DFT results

Compound & Case & Theory & Remark & Result \\
\hline
beta-Si3N4 & substitutional arsenic impurity at the nitrogen site, charge -3, spin 1/2, on the N site with 3 Si at a mean 1.74 Å, about C1 symmetry, nucleus: Si with 4 N at 1.71 to 1.75 Å, 3.44 Å from the atom with the most spin & PBEsol on HSE06 geometries & this charge is never the stable one; the isotropic part lacks core polarization & A_iso(²⁹Si) -12.7 MHz; anisotropic ²⁹Si hyperfine constant b (A∥ = a + 2b) -1.27 MHz \\
amorphous mixed oxide of indium, gallium and zinc in the atomic proportions 2:1:3 & 10 O atoms (those within 4 Å of the defect) at an O vacancy (charge 0; the missing O was bonded to 2 In, 1 Ga and 1 Zn; nearest metals Ga at 1.7 Å, In at 2.1 Å, In at 2.4 Å, Zn at 2.7 Å and Zn at 2.9 Å) & r2SCAN & not checked against measurements; a learned potential made the glass; it may ionize in a larger cell & average initial-state O 1s core-level binding energy shift relative to the same atoms in the defect-free structure 0.12 eV \\
4H-SiC & pair made of a fluorine interstitial defect and a substitutional aluminum impurity at the silicon site, 4H polytype, charge state 0, point group Cs & r2SCAN & - & bond length r(F–C) in the defect centre 1.454 Å; bond length r(Al–F) in the defect centre 1.724 Å; net μ_spin 0 μ_B \\
bare wurtzite ZnO(10-10) & reaction ZnCl2* + pyridine(g) → ZnCl2(py)* (py = pyridine) at a top Zn atom (originally bonded to 3 O), 1.34 nm² cell & r2SCAN+rVV10 & not checked against measurements; a state may be metastable & reaction energy ΔE for taking up the ligand -1.32 eV \\
gaseous GaBr3(OMe2)⁺ & doublet, cation of: tribromo(dimethyl ether)gallium & ωB97X-D3(BJ) & - & maximum Hirshfeld net spin (α − β) at any one bromine centre 0.50; Hirshfeld spin population on the dimethyl ether ligand 0.00 \\
Si0.5Ge0.5(100)-(2×1), with one F on each dimer atom & etch step (*Si)2SiF2 → the surface without it + SiF2(g) (SiF2 leaving; once the site has reacted with 1 F2), at the Si that starts bonded to F at 1.59, F at 1.59, Si at 2.34 and Si at 2.34 Å, whose 2.34 Å bond breaks, 1.22 nm² cell & RPBE//r2SCAN+rVV10 & r2SCAN+rVV10 missed its lab check on desorption; one random arrangement of the alloy & ΔEr (final state: separated products) 1.93 eV \\
the gas-phase dissociative electron attachment e⁻ + TiHCl → TiCl + H⁻ & - & ωB97M-V//ωB97X-D3(BJ) & not checked against measurements & thermochemical threshold at 0 K 2.08 eV \\
AlMe3 adsorbed on bare Ru(10-10) & coverage 1.09 per nm², reacted: split into AlCH3 (on Ru) and 2 × CH3 (on Ru), 2 Al-C bonds opened & vdW-DF2 & the same calculation in r2SCAN+rVV10 missed its lab check; counts from the monomer, though the vapour can be largely dimers; other products may be lower & reactive adsorption energy E_ads vs. gas-phase adsorbate (more negative = stronger binding) -2.08 eV \\